MgZr4Cu (P4/mmm), neutral Zr-on-Cu antisite, 24-atom cell by HSEsol → near-Fermi-level density of states (DOS, window half-width ≈ 0.4 eV) 0.761 states/eV per atom
Heusler-type Mn3Si, Sn_Si defect, 1 in 8 by r²SCAN+rVV10 (remark: doubtful: the cells may be in different spin or electronic states, so their differences needn't come from the stated change) → near-Fermi-level density of states (DOS, window half-width ≈ 0.4 eV) 0.664 states/eV per atom, spin polarization around the Fermi energy 29.81 %, total spin magnetic moment of the cell 56.61 μ_B, highest spin moment of any atom 3.167 μ_B
Y2Rh3Si (R-3m), neutral Y vacancy, 24-atom cell by r²SCAN+D3(BJ) → near-Fermi-level density of states (DOS, window half-width ≈ 0.4 eV) 0.503 states/eV per atom
CoPtCu2 (No. 99) by PBEsol → near-Fermi-level density of states (DOS, window half-width ≈ 0.4 eV) 0.784 states/eV per atom, spin polarization around the Fermi energy -46.93 %, highest spin moment of any atom 1.708 μ_B
Ti3MnPd4 (No. 123) by vdW-DF3-opt1 → near-Fermi-level density of states (DOS, window half-width ≈ 0.4 eV) 0.668 states/eV per atom
CaNiSb2 (P4/nmm), neutral Ca vacancy, 32-atom cell by PBEsol → near-Fermi-level density of states (DOS, window half-width ≈ 0.4 eV) 0.587 states/eV per atom
Sn3Te4 (No. 166) by BEEF-vdW → near-Fermi-level density of states (DOS, window half-width ≈ 0.4 eV) 0.506 states/eV per atom
ScPdAuAg (I-4m2), neutral Ag vacancy, 32-atom cell by r2SCAN → near-Fermi-level density of states (DOS, window half-width ≈ 0.4 eV) 0.426 states/eV per atom